1. Ga$_{2}$O$_{3}$ in the amorphous phase, O atom (bonded to 3 Ga; 3.00 Å from the defect) at an O vacancy (charge +2; the missing O was bonded to 3 Ga; nearest metals Ga at 2.4 Å, Ga at 2.4 Å, Ga at 3.0 Å, Ga at 3.2 Å and Ga at 3.5 Å): LAK on r²SCAN geometries (remark: such values missed their lab check; a learned potential made the glass; includes a lasting rearrangement of the glass) ¹⁷O C_Q 4.47 MHz
2. amorphous In-Ga oxide (In:Ga = 1:2), Ga atom (bonded to 4 O; 3.28 Å from the defect) at an O vacancy holding one H (charge +1; as H on metal; the missing O was bonded to 4 In; nearest metals In at 2.1 Å, In at 2.2 Å, In at 2.3 Å, Ga at 3.3 Å and In at 3.6 Å): HSE06 on r²SCAN geometries (remark: such values missed their lab check; a learned potential made the glass) C_Q (e²qQ/h) of ⁷¹Ga 4.5 MHz
3. surface reaction cyclo[C(CHCH$_{2}$)CHCHCHCHCH](ads) → cyclo[C(CHCH)CHCHCHCHCH](ads) + H(ads) on Mo(321): rev-vdW-DF2 (remark: not checked against measurements) reaction energy at infinite separation of the adsorbed species -0.24 eV
4. In-Zn-O in the amorphous phase (In:Zn at. ratio 1:3), In atom (bonded to 6 O; 3.86 Å from the defect) at interstitial H (charge -1; as a hydroxyl; nearest metals Zn at 2.3 Å, Zn at 2.3 Å, Zn at 2.4 Å, Zn at 2.5 Å and Zn at 2.7 Å): r2SCAN (remark: not checked against measurements; a learned potential made the glass; it may ionize in a larger cell; metals trap two of the electrons, and in HSE06 such forms are almost never as stable as charge +1; includes a lasting rearrangement of the glass; without the cell's charged background, about 0.2 eV higher per unit of positive charge; with the core hole its sign may differ) In 1s BE shift (initial state only) vs. mean In BE of the defect-free film -0.08 eV, In 1s binding energy shift without final-state effects, relative to the same atom in the absence of the defect 0.14 eV
5. amorphous indium gallium oxide (In:Ga = 1:1 in atomic ratio) with interstitial hydrogen, Δμ = 0 relative to ½H$_{2}$, E$_{F}$ = CBM, sample 7 with 180 atoms: HISS (remark: a learned potential made the glass; the activation energy is too high, to judge by measurements) E$_{form}$,min + E$_{mig}$ (long-range), charge +1 0.80 eV
6. gaseous ScCl3(NH3)⁺, doublet, cation of: amminetrichloroscandium: ωB97X-D3(BJ) largest ∠Cl–Sc–N 110 degrees
7. single S-for-Sc substitution 4.9 Å under the mixed Al–Sc termination of Al$_{3}$Sc(111), S shifts off the site during geometry optimization: rev-vdW-DF2 vertical offset of S above the highest atoms of the clean substrate -4.12 angstrom, off-site relaxation distance of sulfur 1.23 angstrom, minimum S–Al interatomic distance 2.37 angstrom, minimum S–Sc interatomic distance 2.75 angstrom, q$_{Bader}$(S) -1.90 e, max. host atom displacement 0.27 angstrom
8. the reaction Ir(acac)2* + H* → Ir(acac)* + Hacac* on Si-terminated IrSi(011) (axes b < a < c), Hacac: acetylacetone (enol), acac: acetylacetonate: harmonic transition-state theory on r²SCAN+rVV10//rev-vdW-DF2 (remark: the same calculation in rev-vdW-DF2 missed its lab check on barriers; a much lower path may exist; only an estimate, as no saddle converged) log10 of the forward rate constant in s⁻¹ at 200 °C, per site at unit coverages -11.4, log10 of the forward rate constant in s⁻¹ at 300 °C, per site at unit coverages -7.4, log10 of the forward rate constant in s⁻¹ at 400 °C, per site at unit coverages -4.5, log10 of the site-normalized backward rate constant in s⁻¹ at unit coverages, 300 °C -4.4